Simulation summary

Ge1 Sb4 Se7 in P-3m1, No. 164 / r²SCAN+rVV10 / unit cell dimension a 4.016 Å / lattice parameter c 22.55 Å
Ge2Sb4SeTe7 in Pm, neutral Se-on-Sb antisite (site 1 of 4), 28-atom cell / HSE06 / computed maximum gap around the Fermi energy 0.351 eV / computed occupied-unoccupied gap 0.000 eV
As1 Mn2 Ni1 in F-43m, No. 216 / r2SCAN / total magnetic moment per atom 1.21 μB per atom
Fe8 Mn1 in I4/mmm, No. 139 / MEAM (force field) / frequency of the lowest Γ-point optical mode (negative values denote imaginary frequencies) 107.7 1/cm
Sc4C2SSe in P-6m2, N substituting for C, 1 in 8 / BLYP / N(E) within ~0.4 eV of EF 0.174 states/eV per atom
MoSSe in R3m, sheet, 4 layers / r²SCAN+D3(BJ) (remark: doubtful) / valence band maximum below the vacuum level 4.63 eV
Cd1 Pb3 Se6 Sn2 in P1, No. 1, neutral missing Se atom (next to 2 Cd, 2 Pb and 2 Sn), 24-atom cell, μi = μi(pure element) / PET-OMAD-S (machine-learned potential) / E_form 1.98 eV
Ag1 O3 Ru1 in Pmmm, No. 47, neutral H interstitial defect, 30 atoms/cell / SCAN+rVV10 / N(E) within ~0.4 eV of EF 0.487 states/eV per atom
Ti3Ir2In3 in P-62m, Nb substituting for Ti, 1 in 9 / r2SCAN / substitutional energy 0.89 eV
Bi1 Li1 O6 Sc2 in R3, No. 146, neutral missing Bi atom, 40 atoms/cell / EV93 / net μ_spin per cell 5 Bohr magnetons / largest single-site spin moment (m_max) 0.618 Bohr magnetons
Al4 Pd2 Sc3 in P-6, No. 174 / TPSS / N(E) within ~0.4 eV of EF 0.450 states/eV per atom
full-Heusler HfNi₂Sn in Fm-3m, No. 225 / r2SCAN / N(E) within ~0.2 eV of EF 0.494 states/eV per atom / average band velocity magnitude at EF 4.196 10⁵ m/s
Fe7Ga3 in C2/m, (100) surface, 12.7 Å film / r2SCAN / total magnetic moment per atom 1.75 μB per atom
Ba4 Nb3 O12 Sc1 in Im-3m, No. 229, neutral missing Nb atom, 40-atom cell, μi = μi(pure element) / PBEsol / E_form 6.29 eV
Fe1 Pd6 W1 in P4/mmm, No. 123, neutral missing Pd atom (next to 4 Fe and 8 Pd), 32 atoms/cell / PBEsol / N(E) within ~0.4 eV of EF 0.933 states/eV per atom / spin polarisation of the electronic states near the Fermi level -47.33 % / net μ_spin per cell 16.17 Bohr magnetons / largest single-site spin moment (m_max) 3.348 Bohr magnetons
Fe4 Si2 Zr1 in P4₂/mnm, No. 136 / r2SCAN / total magnetic moment per atom 1.30 μB per atom
Ga9 Sc2 Ti1 in P4/mmm, No. 123, Si substitutional on Ga (site 4 of 4), on 1 of 18 sublattice sites / PBEsol / N(E) within ~0.4 eV of EF 0.423 states/eV per atom
ordered In₀.₅Al₀.₅P₀.₂₅Sb₀.₇₅ in P1, No. 1, Bi substitutional on Sb (site 2 of 3), on 1 of 12 sublattice sites / AM05 / computed occupied-unoccupied gap 0.119 eV
Al1 Na1 Si1 in P4/nmm, No. 129, neutral antisite Si on the Al sublattice, 24-atom cell, μi = μi(pure element) / MS2 (remark: doubtful: it includes the strain energy of another functional's geometry) / E_form 0.93 eV
Bi1 N1 Sr2 Zn1 in P2₁/m, No. 11 / HISS / computed Eg (direct) 0.973 eV / hole effective mass (harmonic mean over directions) 0.146 m₀
Hf2 Pt1 Se8 Ti1 in P2/m, No. 10 / r²SCAN+D3(BJ) / theoretical density 7.236 g/cc / mean distance to the closest neighbouring atom 2.571 Å / unit cell dimension a 6.267 Å / length of lattice vector b 3.693 Å / lattice parameter c 12.21 Å / cell angle beta (conventional cell) 90.64 degrees
Al2 Ga2 Sr3 in C2/m, No. 12, Cd substitutional on Al, on 1 of 8 sublattice sites / r²SCAN+rVV10 / N(E) within ~0.4 eV of EF 0.609 states/eV per atom
Bi1 Cs1 Li1 Tl1 in R3m, No. 160, (11-20) surface, 9.8 Å thick layer / BEEF-vdW / valence band maximum below the vacuum level 3.28 eV
At3 Cs1 K2 in P-3m1, No. 164, (10-10) surface, 9.0 Å thick layer / LDA / valence band maximum below the vacuum level 4.69 eV
ordered In₀.₅Ga₀.₂₅Al₀.₂₅P in Pm, No. 6 / r2SCAN / unit cell dimension a 6.976 Å / length of lattice vector b 4.012 Å / lattice parameter c 13.31 Å
Ca1 P1 Ru1 in P4/nmm, No. 129, (101) surface, 10.4 Å thick layer / r2SCAN / mean distance to the closest neighbouring atom 2.451 Å / film thickness t from the outermost nuclear positions 8.824 Å / closest atom–atom distance 2.249 Å
Ba4 N1 O5 Sr2 in P1, No. 1, intermediate pair configuration / r2SCAN / net μ_spin per cell 2 Bohr magnetons / largest single-site spin moment (m_max) 0.614 Bohr magnetons
TiNbMo2 in F-43m / PBEsol / N(E) within ~0.4 eV of EF 1.102 states/eV per atom
Ba2 Ga3 Si1 in Fmmm, No. 69, Al substitutional on Si, on 1 of 4 sublattice sites / vdW-DF3-opt1 / N(E) within ~0.4 eV of EF 0.555 states/eV per atom
Al3 Mn2 Ni1 in P4/mmm, No. 123, (110) surface, 5.9 Å thick layer / PBEsol / total magnetic moment per atom 0.90 μB per atom
Co8Si3Ge in Pm / PBEsol / total magnetic moment per atom 0.16 μB per atom
FePdNi3 in P-1 / r2SCAN / total magnetic moment per atom 1.10 μB per atom